{"compound": "tetragonal As3Sc7Se6", "space_group": "#123", "method": "r2SCAN", "modulus of elasticity in shear [GPa]": 49, "Young modulus [GPa]": 122}
{"compound": "rhombohedral lanthanum scandium nitride LaScN2", "space_group": "#166", "method": "HSE06", "net magnetic moment μ [μ_B/atom]": 0.00}
{"compound": "trigonal platinum indium telluride Pt2InTe3", "space_group": "#164", "method": "r²SCAN+rVV10", "ΔEf [eV/atom]": -0.48}
{"compound": "cubic magnesium mercury telluride MgHg3Te4", "space_group": "#215", "system": "temperature: 600, bands: hse06, carriers: holes, doping: 19", "method": "strained cells' levels (r²SCAN, without spin-orbit coupling)", "hole deformation potential [eV]": 1.9}
{"compound": "triclinic C10H17", "space_group": "#2", "method": "HSE06+D3", "calculated Eg (direct) [eV]": 3.74, "energy above the lowest-energy combination of other phases [meV/atom]": 77}
{"compound": "trigonal silicon carbide (SiC)", "space_group": "#164", "system": "(01-13) face", "method": "r2SCAN", "surface energy [J/m^2]": 3.25, "experimental value": "SiC (hexagonal, P63mc): mean surface energy = 3 J/m²"}
{"compound": "orthorhombic gadolinium indium tungsten oxide GdInWO6", "space_group": "#33", "method": "r²SCAN with the gap of HSE06, with independent particles", "film extinction coefficient at 193 nm": 1.29, "thin-film refractive index (n) at λ = 193 nm": 2.05}
{"compound": "Na10Cu5Ti4SnO20", "space_group": "C2/m", "method": "r²SCAN+U", "remark": "the magnetic order is undecided", "maximum local magnetic moment [μB]": 0.69, "spontaneous magnetization [T]": 0.14, "energy of the lowest non-ferromagnetic order relative to the ferromagnetic state [meV per magnetic atom]": 0.0}
{"compound": "monoclinic antimony telluride (Sb2Te3)", "space_group": "#12", "system": "(201) face", "method": "r²SCAN+rVV10", "surface energy [J/m^2]": 0.24}
{"compound": "triclinic cesium chromium telluride Cs2Cr2Te3", "space_group": "#2", "method": "r2SCAN", "volume per atom [Å³ per atom]": 41.0}
{"compound": "tetragonal CeCmO4", "space_group": "#129", "method": "r2SCAN", "incompressibility [GPa]": 178}
{"compound": "cubic CN7Ta8", "space_group": "#225", "method": "r2SCAN", "red-green coordinate a* minus yellow-blue coordinate b*": 0.0}